Simulation summary

crystal	space group	theory	result
Li2Al	Cmcm	r²SCAN+rVV10	largest principal plasma frequency 5.96 eV; range of the plasma energy ħω_p over all directions (highest minus lowest) 1.34 eV
trigonal lanthanum hydride (La3H7)	P-3m1	r²SCAN+rVV10	largest principal plasma frequency 3.03 eV; range of the plasma energy ħω_p over all directions (highest minus lowest) 1.45 eV
orthorhombic Ni8Bi8SI2	Pmmn	r²SCAN+rVV10	largest principal plasma frequency 3.39 eV; range of the plasma energy ħω_p over all directions (highest minus lowest) 2.69 eV
trigonal PtBi2 intermetallic	P31m	r²SCAN+rVV10	largest principal plasma frequency 3.99 eV; middle plasma frequency divided by the lowest 1.0
hexagonal neodymium platinum antimonide (NdPtSb)	P6_3mc	r²SCAN+rVV10	largest principal plasma frequency 2.26 eV; range of the plasma energy ħω_p over all directions (highest minus lowest) 0.79 eV
In13N3	P3m1	r²SCAN+rVV10	largest principal plasma frequency 6.80 eV; range of the plasma energy ħω_p over all directions (highest minus lowest) 4.92 eV
TiMoBC	Cmcm	r²SCAN+rVV10	largest principal plasma frequency 4.84 eV; range of the plasma energy ħω_p over all directions (highest minus lowest) 0.80 eV
monoclinic Mo2SbS2	P2_1/m	r²SCAN+rVV10	largest principal plasma frequency 4.00 eV; range of the plasma energy ħω_p over all directions (highest minus lowest) 2.70 eV
YTi2Ga4	I4/mmm	r²SCAN+rVV10	largest principal plasma frequency 3.03 eV; range of the plasma energy ħω_p over all directions (highest minus lowest) 0.47 eV
trigonal molybdenum indium sulfide (MoIn4S2)	P3m1	r²SCAN+rVV10	largest principal plasma frequency 6.68 eV; range of the plasma energy ħω_p over all directions (highest minus lowest) 4.85 eV
monoclinic platinum bismuth iodide (Pt5Bi8I3)	C2/m	r²SCAN+rVV10	largest principal plasma frequency 3.22 eV; middle plasma frequency divided by the lowest 1.4
tetragonal tantalum niobium telluride (TaNb2Te2)	I4/mmm	r²SCAN+rVV10	largest principal plasma frequency 4.90 eV; range of the plasma energy ħω_p over all directions (highest minus lowest) 3.24 eV
rhombohedral Sr2NiCu3Ga2 intermetallic	R3m	r²SCAN+rVV10	largest principal plasma frequency 6.57 eV; range of the plasma energy ħω_p over all directions (highest minus lowest) 4.51 eV
tetragonal yttrium thallium oxide (Y2Tl5O2)	I4/mmm	r²SCAN+rVV10	largest principal plasma frequency 6.02 eV; range of the plasma energy ħω_p over all directions (highest minus lowest) 4.05 eV
hexagonal barium gallium silicide (BaGaSi)	P-6m2	r²SCAN+rVV10	largest principal plasma frequency 4.01 eV; range of the plasma energy ħω_p over all directions (highest minus lowest) 1.78 eV
hexagonal lanthanum zirconium antimonide (La3ZrSb5)	P6_3/mcm	r²SCAN+rVV10	largest principal plasma frequency 4.64 eV; range of the plasma energy ħω_p over all directions (highest minus lowest) 2.87 eV
orthorhombic PrPt intermetallic	Pnma	r²SCAN+rVV10	largest principal plasma frequency 4.11 eV; range of the plasma energy ħω_p over all directions (highest minus lowest) 1.16 eV
rhombohedral BiTa2TeSe3	R3m	r²SCAN+rVV10	largest principal plasma frequency 3.41 eV; average in-plane plasma frequency 3.41 eV
PdPt2In2Ga	Cmmm	r²SCAN+rVV10	largest principal plasma frequency 9.09 eV; range of the plasma energy ħω_p over all directions (highest minus lowest) 6.44 eV
Cu2Al3	P-3m1	r²SCAN+rVV10	largest principal plasma frequency 6.42 eV; range of the plasma energy ħω_p over all directions (highest minus lowest) 0.63 eV
Ti2Ga3	P4/m	r²SCAN+rVV10	largest principal plasma frequency 3.89 eV; range of the plasma energy ħω_p over all directions (highest minus lowest) 0.94 eV
LuPbBi	P4/nmm	r²SCAN+rVV10	largest principal plasma frequency 5.56 eV; range of the plasma energy ħω_p over all directions (highest minus lowest) 1.70 eV